Simulation summary

Within DFT (PBE), ζ-dimanganese nitride (+2.4% uniaxial strain parallel to [001]) is found to have a mean atomic volume of 10 Å^3/atom.
Within DFT (PBEsol), ZnRuFe$_2$ (Fm-3m) is found to have a near-Fermi-level density of states (DOS, window half-width ≈ 0.2 eV) of 1.188 states/eV per atom, a mean Fermi velocity ⟨v$_F$⟩ of 1.696 10⁵ m/s, a spin polarization near the Fermi level of -57.09 % and a maximum local spin moment of 2.525 μ_B.
Within PET-OMAD-S (machine-learned potential), rutile GeO2 (P42/mnm) (-1.5% uniaxial strain along [001]) is found to have an E$_{strained}$ − E$_{unstrained}$ of 2.817 meV/atom and a σ (uniaxial, tension positive) of -6.409 GPa.
Within revPBE+SOC, Mo2 P4 Ta1 W1 (Pmm2) is found to have a near-Fermi-level density of states (DOS, window half-width ≈ 0.2 eV) of 0.374 states/eV per atom.